Q: What does DFT (r2SCAN) give for TlTiF5 (space group Imma, orthorhombic)?
A: The formation energy is -3.2 eV atom⁻¹.

Q: What does DFT (r2SCAN) give for ZrCoRhSn (space group F-43m, cubic)?
A: The formation energy is -0.6 eV atom⁻¹.

Task: estimate the r2SCAN+rVV10 result for AgTcCl6 (space group C2, monoclinic).
Answer: formation energy -0.9 eV atom⁻¹

Q: What does DFT (r2SCAN) give for NaAlF4 (space group P4/mbm)?
A: The formation energy is -3.5 eV atom⁻¹.

Q: What does DFT (r2SCAN) give for Nb3AuH3 (space group Pm-3n, cubic)?
A: The formation energy is -0.2 eV atom⁻¹.

Task: estimate the DFT (PBE) result for L21 GdAg2In.
Answer: formation energy -0.4 eV atom⁻¹

Q: What does DFT (PBE) give for ScMg5Pt6Sn3 (space group P31m, trigonal)?
A: The formation energy is -0.8 eV atom⁻¹.

Task: estimate the r2SCAN+rVV10 result for RbMnTe2 (space group I-4m2, tetragonal).
Answer: formation energy -0.7 eV atom⁻¹

Task: estimate the r2SCAN+U+rVV10 result for Ag2Mn3Cl8 (space group C2/m, monoclinic).
Answer: formation energy -1.3 eV atom⁻¹

Q: What does DFT (r2SCAN) give for Th4Ir5Pd3 (space group Pmmm, orthorhombic)?
A: The formation energy is -0.9 eV atom⁻¹.

Q: What does DFT (PBEsol) give for Chevrel-phase Mo3Se4?
A: The formation energy is -0.5 eV atom⁻¹.

Q: What does DFT (PBE) give for CeMoC2 (space group Pnma, orthorhombic)?
A: The formation energy is -0.3 eV atom⁻¹.